DFT results

Crystal, Space group, Method, ⟨V_Bader⟩(Pd) [Å^3], ⟨V_Bader⟩(Au) [Å^3], ⟨V_Bader⟩(H) [Å^3]
Pd5AuH4, "C2/m, No. 12", r²SCAN, 15.4, 18.8, 2.9